{"compound": "C2 Si1 Ta1 Zr2", "space_group": "P3m1, no. 156", "method": "PBEsol", "ΔH_f [eV/atom]": -0.83}
{"compound": "6H-ZnS", "observed": "ZnS (hexagonal (C6v)): electron mass = 0.28 m_e (single crystal)", "method": "PBE", "CBM effective mass [m0]": 0.17}